Simulation summary

- K2ZnZr2F12·6H2O [P2_1/c, #14]: r2SCAN shifted to the HSE06 gap 589 nm refractive index for polarization 47° off the c-axis 1.45, index of refraction along b at a wavelength of 589 nm 1.47, refractive index n at 23° from [100] (λ = 589 nm) 1.47
- C8HCsN4O2 [P-1, #2]: r2SCAN+rVV10 shifted to the HSE06 gap n(589 nm) at 44° from the b axis 1.53, 589 nm refractive index for polarization 38° off the c-axis 2.03, n(589 nm) at 49° from the b axis 2.73
- Tl4GeSiS6 [P1, #1]: r2SCAN+rVV10 shifted to the HSE06 gap n(589 nm) at 32° from the b axis 2.72, refractive index n at 49° from [100] (λ = 589 nm) 2.77, 589 nm refractive index for polarization 26° off the c-axis 2.96
- Ca2GeSiN4 [I-4, #82]: r2SCAN shifted to the HSE06 gap ordinary refractive index at 589 nm 2.23, nc(589 nm) 2.18
- Pd2As2O7 [C2/c, #15]: r2SCAN shifted to the HSE06 gap refractive index (589 nm, nearly ⊥ ab plane) 2.11, index of refraction along b at a wavelength of 589 nm 2.12, refractive index n at 4° from [100] (λ = 589 nm) 2.34
- C2H13B11KNO [C2/m]: r2SCAN+rVV10 shifted to the HSE06 gap index of refraction along b at a wavelength of 589 nm 1.73, refractive index n at 24° from [100] (λ = 589 nm) 1.75, 589 nm refractive index for polarization 11° off the c-axis 1.81
- YbP2N4 [Cc, #9]: r2SCAN shifted to the HSE06 gap index of refraction along b at a wavelength of 589 nm 2.21, 589 nm refractive index for polarization 23° off the c-axis 2.25, refractive index n at 16° from [100] (λ = 589 nm) 2.32
- PuFe2Cl8 [C2/m, #12]: r2SCAN+U+rVV10 shifted to the HSE06 gap 589 nm refractive index for polarization 43° off the c-axis 1.62, index of refraction along b at a wavelength of 589 nm 1.82, refractive index n at 46° from [100] (λ = 589 nm) 1.98